First-principles data

Task: estimate the r2SCAN+rVV10 result for (Sr, Zr)-codoped w-GaN with Sr on 12.5% and Zr on 12.5% of cation sites (stress-free, Ga36Sr6Zr6N48 SQS supercell, one configuration).
Answer: average Born dynamical charge of N transverse to the c axis -2.80 e and Z*_33(N), mean, with axis 3 along c -2.92 e

Task: estimate the RPBE//rev-vdW-DF2 result for SiF4* → SiF3* + F* on the Ni/Si-terminated NiSi(010) surface (lattice parameters b < a < c) (remark: not checked against measurements).
Answer: ΔE_rxn (species adsorbed separately) -0.48 eV

Task: estimate the r2SCAN + T-matrix and Boltzmann transport result for a Cd_Si center in 3C-silicon carbide (-2 charge state, 1 × 10²⁰ defects per cm³, excluding phonon scattering by free carriers) (remark: this method missed its lab check on dopants that give free carriers; may not be converged in the phonon mesh).
Answer: lattice thermal conductivity at 300 K with defect scattering from the mass difference only 215 W/(m·K)

Q: What does ωB97M-V/SMD//B3LYP-D4 with 12 explicit outer waters give for [NbO(OH)3(H2O)2]⁰(aq) (singlet state, octahedral geometry)?
A: The average summed intrinsic atomic orbital charge of the outer-sphere waters is 0.10 e.